Calculated properties

diamond cubic Si (Fd3̄m, no. 227), tellurium on a lattice site (TeSi), charge +1, spin 1/2, about Td symmetry, nucleus: Si with 4 Si at 2.35 to 2.36 Å, 3.87 Å from the atom with the most spin, mean of 12 alike; PBEsol on HSE06 geometries (remark: probably depends on the cell's size; sensitive to the k-mesh); net unpaired spin inside the atomic Voronoi polyhedron: 0.008 electrons